Simulation summary

Task: estimate the HSE06 result for WMnBaO$_6$ (P312) (-2% uniaxial deformation along [11$\bar{2}$0]).
Answer: lattice constant c 5.770 Å, density 6.105 g/cm³, mean distance to the nearest neighbour 1.976 Å, shortest distance from Ba to its first shell of neighbours 2.675 Å, longest distance from Ba to its first shell of neighbours 2.693 Å and mean transverse strain 0.702 %

Task: estimate the r2SCAN result for MgKSb (P6$_3$/mmc) (remark: doubtful: two programs disagree under PBEsol).
Answer: lattice constant c 10.37 Å